First-principles data

Q: What does r2SCAN+rVV10 give for La4 P1 Sn1 Te2 [P2/m]?
A: The formation energy from the elements is -1.65 eV per atom.

Task: estimate the r2SCAN+rVV10 result for Cl6 Na1 Rb1 Zr1 [P-31c].
Answer: hull distance 34 meV per atom, E<sub>coh</sub> 3.99 eV per atom and ρ 2.45 g/cm^3